ZnO (I4/m), (100) surface, 8.2 Å film / LDA / ionization energy 5.95 eV; vs experiment: ZnO (P63mc): ionisation energy = 8 eV (approximate)
LaK3Br6 (R-3, rhombohedral), (11-20) slab, 12.4 Å thin film / rev-vdW-DF2 / ionization energy 6.22 eV
Ca2HfPbO6 (P21/c), (010) surface, 8.7 Å film / PBEsol / ionization energy 6.21 eV
pyroxene-type GaBiO3, (001) slab, 14.9 Å thin film / r2SCAN+SOC / ionization energy 5.13 eV
CdCaBaPAs (Cmc2_1, orthorhombic), (100) slab, 8.7 Å thin film / vdW-DF / ionization energy 3.46 eV
IrCs3H6 (Fm-3m, cubic), (110) slab, 9.5 Å thin film / HISS+SOC / ionization energy 3.98 eV
ordered GaP0.2As0.8 (I-4m2, tetragonal), (100) slab, 6.0 Å thin film / r2SCAN+D3(BJ) / ionization energy 5.27 eV
SC16 GaAs (Pa-3, cubic), (001) slab, 6.9 Å thin film / HSE06 / ionization energy 5.65 eV; vs experiment: GaAs (F-43m): ionisation energy = 5.4 eV ((001) face, c(2x8) reconstruction, corrected value, ultraviolet photoemission)
Ca2AsH (P4/nmm, tetragonal), (001) slab, 8.1 Å thin film / PBEsol / ionization energy 3.09 eV
Mg2NiBr6 (C2/m), sheet, 1 layer / HSE06+D3 / ionization energy 7.78 eV
CdZn4Se2Te3 (R3m), (11-20) surface, 6.3 Å film / HSE06 / ionization energy 5.95 eV
ZnTl2SiTe4 (I-42m, tetragonal), (100) slab, 16.7 Å thin film / PBEsol / ionization energy 5.19 eV
Sc2Te3 (R-3c, rhombohedral), (10-11) slab, 8.9 Å thin film / PBEsol / ionization energy 5.38 eV
In3SeF7 (P3m1, trigonal), freestanding sheet, 2 ML / OFR2 (remark: doubtful) / ionization energy 7.22 eV
ordered In0.5Ga0.5P (Pmc2_1, orthorhombic), (010) slab, 13.9 Å thin film / PBEsol / ionization energy 5.04 eV
Al2GeO5 (Cmcm, orthorhombic), (001) slab, 4.7 Å thin film / HSE06 / ionization energy 6.74 eV